First-principles data

transition-state theory with Eckart tunneling on ωB97M-V//ωB97X-D3(BJ) run on exchange reaction WHF5(g) + SiH4(g) → WH2F4(g) + SiH3F(g) (remark: not checked against measurements) finished: log10(k∞/cm³ molecule⁻¹ s⁻¹) at 100 °C = -17.9, log10(k∞/cm³ molecule⁻¹ s⁻¹) at 200 °C = -17.1, log10(k∞/cm³ molecule⁻¹ s⁻¹) at 300 °C = -16.5, log10(k∞/cm³ molecule⁻¹ s⁻¹) at 400 °C = -16.0
HSE06 on r²SCAN geometries run on amorphous Si4O5N2 with one added La atom, q = 0, average of the lowest-energy sites of the cells (remark: not checked against measurements; a learned potential made the glass; charge or spin leaves the guest in some cells) finished: solution energy referenced to the isolated La atom = -5.12 eV
r²SCAN+rVV10 run on bare Rh(111), C atom (in CO; bonded to O, and to 3 Rh of the surface) of reacted Cr(CO)6 (split into C4CrO4 (on Rh) and 2 × CO (on Rh)), coverage 1.01 per nm² (remark: other products may be lower) finished: d(C–O) = 1.18 angstrom, d_min(C_ads–Rh_surf) = 2.06 angstrom, longest C–Rh bond length to the surface = 2.09 angstrom, height along the surface normal, measured from the adsorbate-free slab's topmost heavy atom = 1.4 angstrom
r²SCAN run on In-Ga-Zn oxide (amorphous, 5:1:6 metal atomic ratio), In atom (with a share of the trapped electrons; neighbours O at 2.10, 2.13, 2.22 and 2.27 Å; nearest metal Zn at 2.84 Å; 2.43 Å from the defect) at an O vacancy holding one H (charge -1; as H on metal; the missing O was bonded to 1 In and 2 Zn; nearest metals Zn at 1.9 Å, Zn at 2.0 Å, In at 2.4 Å, In at 2.7 Å and Zn at 2.8 Å) (remark: not checked against measurements; a learned potential made the glass; metals trap two of the electrons, and in HSE06 such forms are almost never as stable as charge +1; without the cell's charged background, about 0.2 eV higher per unit of positive charge; with the core hole its sign may differ) finished: initial-state In 1s binding energy relative to the average for indium in the defect-free film = 0.48 eV, In 1s BE shift (initial state only, same atom, defective minus pristine) = 0.59 eV
r²SCAN run on amorphous In-Zn oxide (In:Zn = 1:3), O atom (bonded to 2 In and 1 Zn; to 3 In without the defect; 2.20 Å from the defect) at an O vacancy holding one H (charge +1; as H on metal; the missing O was bonded to 1 In and 3 Zn; nearest metals In at 1.8 Å, Zn at 2.1 Å, Zn at 2.2 Å, Zn at 2.2 Å and In at 3.3 Å) (remark: such values missed their lab check; a learned potential made the glass) finished: ¹⁷O quadrupole coupling constant (C_Q) = 3.52 MHz, quadrupole asymmetry parameter η = 0.31
r²SCAN run on ZnS in #186, wurtzite phase, under uniaxial tensile stress in the [2-1-10] direction finished: σ_true (tension, ε = 30%) = 11.4 GPa, σ_true (tension, ε = 32.5%) = 11.1 GPa
r²SCAN ΔSCF on r²SCAN+rVV10 geometries run on clean Ru(0001), C atom (bonded to O and Cr, and to 3 Ru of the surface; one of 3 alike) of intact adsorbed Cr(CO)6, coverage 0.99 × 10¹⁴ cm⁻² (remark: not checked against measurements; at best metastable, as a reacted form is lower) finished: C 1s CLS with the bare substrate's work function added, vs. gaseous Cr(CO)6 (C site bonded to O and Cr) = -3.29 eV, initial-state part of the C 1s shift (relative to C bonded to O and Cr in gaseous Cr(CO)6, after adding the adsorbate-free surface's work function) = -0.01 eV, final-state (screening) part of the C 1s shift (relative to C bonded to O and Cr in gaseous Cr(CO)6, after adding the adsorbate-free surface's work function) = -3.28 eV
r²SCAN run on Be-substituted polar orthorhombic HfO2 with Be on 3.12% of cation sites and 1.56% of the O sites vacant to compensate it, (111) film, equibiaxial strain -2%, one SQS realization, cell contents Hf31BeO63 (remark: not checked against measurements) finished: mean static dielectric constant at fixed strain = 20.2, low-frequency dielectric constant along the growth direction at constant strain = 22.0, mean optical dielectric constant = 4.65, clamped static relative permittivity along a (long axis) = 18.0, b-axis static k value at fixed strain = 21.7, static relative permittivity εr along the polar c-axis at constant strain = 21.0